Computed values

Compound & System & Functional & Remark & Result \\
\hline
monoclinic HfO2(-111) hydroxylated to 2.3 OH/nm² at terminal sites and 2.3 OH/nm² at bridging sites & reaction MoCl5 → MoCl4* + Cl* at a full inhibitor layer of aniline (bound by aniline + OH* → C6H6N* + H2O; 4.6 per nm²), A = 1.31 nm², P = 10 Pa & transition-state theory on r2SCAN+rVV10 & not checked against measurements; from a constrained structure, not a true saddle; with estimated vibrations & log10 of the prefactor of the reaction from the adsorbed state in s⁻¹ at 400 °C 12.0; log10 of the rate constant from the adsorbed state in s⁻¹ at 400 °C -32.9 \\
clean TiN(100) & reaction [C9H15N2]* + Ru(tmm)(CO)3 → [C9H15N2]Ru(tmm)(CO)2* + CO (Ru(tmm)(CO)3 = tricarbonyl(trimethylenemethane)ruthenium) at a full inhibitor layer of 1,3-diisopropylimidazol-2-ylidene (bound by IiPr → C9H15N2* + ½ H2; 1.7 per nm²), A = 1.78 nm², P = 10 Pa & transition-state theory on rev-vdW-DF2//r2SCAN+rVV10 & not checked against measurements; from a constrained structure, not a true saddle; its electronic state is in doubt; the final products' energy is unknown; with estimated vibrations & log10 of the site-normalized net reaction rate in s⁻¹ at 150 °C, with competing channels neglected -49.1; log10 of the site-normalized net reaction rate in s⁻¹ at 250 °C, with competing channels neglected -40.2; log10 of the site-normalized net reaction rate in s⁻¹ at 350 °C, with competing channels neglected -34.1 \\
bare Cu(111) & HfCl4 adsorbed on a full inhibitor layer of 1-hexene (bound by BuCHCH2 → C6H11* + ½ H2; 2.7 per nm²), less one molecule per cell,, 1.48 nm² cell & transition-state theory on optB88-vdW//r2SCAN+rVV10 & not checked against measurements; the inhibitors move aside, over an unknown barrier; with estimated vibrations & Arrhenius desorption activation energy of the intact molecule at 250 °C 1.27 eV; common logarithm of k_des in s⁻¹ for the molecularly adsorbed species leaving intact at 150 °C 1.7; common logarithm of k_des in s⁻¹ for the molecularly adsorbed species leaving intact at 250 °C 4.6; common logarithm of k_des in s⁻¹ for the molecularly adsorbed species leaving intact at 350 °C 6.6 \\
methylated amorphous SiO2 (a model of SiOCH), with 2.8 Si-CH3 and 1.4 OH per nm² & bis(1-dimethylamino-2-propoxo)copper adsorbed on a full inhibitor layer of (dimethylamino)trimethylsilane (bound by SiMe3(NMe2) + H* → SiC3H9* + C2H7N; 0.7 per nm²), 1.45 nm² cell & transition-state theory on HSE06-D3(BJ)//r2SCAN+rVV10 & not checked against measurements; one patch of a glass that a learned potential made; the slab may have a lower form; with estimated vibrations & Arrhenius desorption activation energy of the intact molecule at 250 °C 0.87 eV; common logarithm of k_des in s⁻¹ for the molecularly adsorbed species leaving intact at 150 °C 8.6; common logarithm of k_des in s⁻¹ for the molecularly adsorbed species leaving intact at 250 °C 10.7; common logarithm of k_des in s⁻¹ for the molecularly adsorbed species leaving intact at 350 °C 12.0 \\
clean tungsten (110) surface & reaction Hf(NO3)4 → HfN4O12* (with its ring open) at a full inhibitor layer of acetic acid (bound by AcOH → C2H3O2* + ½ H2; 7.4 per nm²), A = 1.48 nm², P = 10 Pa & transition-state theory on optB88-vdW//r2SCAN+rVV10 & not checked against measurements; from a constrained structure, not a true saddle; its electronic state is in doubt; other bonds change too; the adsorbed precursor is ionized, so this holds only at about one per cell; the inhibitors move aside, over an unknown barrier; the top may be a constrained point on the way into the layer; with estimated vibrations & Arrhenius Ea of the reaction from the adsorbed state at 250 °C 1.66 eV; log10 of the rate constant from the adsorbed state in s⁻¹ at 250 °C -4.8 \\
bare Ru(0001) & reaction [C4H9S]* + Si(OH)(OtBu)3 → OH* + [C4H9S]Si(OtBu)3 (Si(OH)(OtBu)3 = tris(tert-butoxy)(hydroxy)silane) at a full inhibitor layer of butanethiol (bound by BuSH → C4H9S* + ½ H2; 5.7 per nm²), less one molecule per cell,, 1.57 nm² cell & optB88-vdW//r2SCAN+rVV10 & not checked against measurements; a surface atom is drawn up, over an unknown barrier; an inhibitor lifts off the surface, over an unknown barrier; from a constrained structure, not a true saddle & ΔETS (vs. separated reactants) 5.96 eV; activation barrier from the adsorbed state 7.00 eV \\